Calculated properties

A (111) slab of Y7Pd8AuBi8 in F-43m was studied in r²SCAN, where its surface energy equals 1.1 J/m2.
Within r²SCAN, hcp Ag is found to have an energy of formation of 0.0 eV/atom.
EuGe2-type SrGe2 was studied in r²SCAN, where its net moment equals 0.0 μB/atom.
Within HSEsol, La17MnSn6O36 in P1 (remark: the magnetic order is undecided) is found to have a net moment of 0.1 μB/atom.